Q: What does MS-PBEl give for CdZn3Se4 in I-42m?
A: The ΔEf is -0.63 eV/atom.

Task: estimate the GGA-PBEsol result for PbCdS2 in R-3m (at 1.5 GPa).
Answer: computed direct band gap 1.032 eV

Q: What does evGW0@r2SCAN give for Fe₃AlInSi₃ in #2 (+2% biaxial strain in the (001) plane, other dimensions held) (remark: doubtful)?
A: The computed direct band gap is 0.804 eV.

Task: estimate the SevenNet-0 (machine-learned potential) result for Cd₅CrNi₂O₈ in #123.
Answer: shear modulus (VRH average) 42.05 GPa, E_Hill 115.0 GPa, stiffness matrix element C11 234.1 GPa, stiffness matrix element C12 138.1 GPa, stiffness matrix element C13 117.6 GPa and stiffness matrix element C33 146.7 GPa

Q: What does DFT-LDA give for C₁₆H₄Cl₄Bi₄ in #2?
A: The DOS near EF (about ±0.4 eV) is 0.073 states/eV per atom.

Task: estimate the DFT-LDA result for B2 WMo.
Answer: volume 15.2 Å3/atom

Q: What does GGA-PBEsol give for RaSrSTe in R3m?
A: The θD from elastic constants is 199.2 K.

Task: estimate the r2SCAN+D3(BJ) result for Sc₂CF₂ in #166.
Answer: CBM effective mass 0.68 m0

Q: What does PBE0 give for Ag₄CuAuV₂Te₈ in #119?
A: The computed direct band gap is 1.987 eV.

Q: What does r2SCAN+SOC give for CaIn₂Sb in #123?
A: The volume is 27.1 Å3/atom.

Task: estimate the r²SCAN result for Ti2TaSn in P42/mmc (-2% biaxial strain in the (001) plane).
Answer: volume 17.6 Å3/atom

Task: estimate the r2SCAN+SOC result for Ta3Pb in I-42m.
Answer: DOS near EF (about ±0.4 eV) 0.559 states/eV per atom

Q: What does DFT-LDA give for 1T-VSe₂ in #164 (at 0.5 GPa)?
A: The DOS near EF (about ±0.2 eV) is 0.785 states/eV per atom, the average band velocity magnitude at EF is 2.803 10⁵ m/s, the near-EF spin polarization is -0.07 % and the maximum site-projected spin moment is 0.406 μ_B.

Q: What does r2SCAN-L give for YInMn₂O₇ in #74?
A: The net magnetization is 0.55 μB per atom.

Task: estimate the HSE result for InGaZnO₄ in #160.
Answer: length of lattice vector a 3.315 Å, lattice parameter c 25.85 Å, calculated density 6.356 g/cc, mean nearest-neighbor separation 1.987 Å, shortest O–neighbor distance in the first coordination shell 1.914 Å and longest O–neighbour distance in the first coordination sphere 2.191 Å
When InGaZnO4 (amorphous) is measured, the density is 5.9 g/cm³ (film, X-ray reflectivity).

Q: What does GAM give for ZrS₂ in #186 (on the lattice of ZrSe2)?
A: The computed band gap is 1.44 eV.
As measured, unstrained ZrS2 (1T, P-3m1) has a band gap of 1.68 eV.

Q: What does rVV10 give for Sn₂SSe₃ in #8 (on the lattice of Ge2SSe3)?
A: The computed direct band gap is 1.129 eV.

Task: estimate the HSE result for NbSi3C4 in R3m.
Answer: computed band gap 0.00 eV

Q: What does PBEsol+DMFT give for Co5CuIn6 in Cmmm?
A: The largest lasting magnetic moment of any d shell in the paramagnetic regime is 0.433 μ_B, the max. instantaneous d moment is 1.407 μ_B and the ratio of the quasiparticle effective mass to the band mass is 1.802.

Q: What does GFN1-xTB (tight binding) give for BN in Fmm2 (+1.5% shear strain between [100] and [010])?
A: The computed band gap is 3.78 eV.
When unstrained BN (h-BN, P63/mmc) is measured, the band gap is 5.97 eV (approximate).

Task: estimate the rVV10 result for CFN in #44 (at 3 GPa).
Answer: computed band gap 5.14 eV

Task: estimate the GGA-PBEsol result for pyrite-type GeN₂ (-3% uniaxial strain along [111], other dimensions held).
Answer: strong optical absorption onset E_onset at 10 μm⁻¹ 3.773 eV, R at 589 nm 22.25 %, real refractive index (589 nm) 2.785, extinction coefficient at 589 nm 0.000, real refractive index (193 nm) 3.030 and extinction coefficient at 193 nm 1.888

Task: estimate the MACE-MPA-0+D3(BJ) (machine-learned potential) result for TeAs₂ in #164 (+1.5% uniaxial strain along [1-100]).
Answer: energy difference ΔE with respect to the unstrained lattice 0.847 meV per atom and σ_uniaxial (tensile > 0) 0.747 GPa

Q: What does PET-OMat-S (machine-learned potential) give for Cu₂Ni₃Sn₂ in #8?
A: The volume is 15.5 Å3/atom.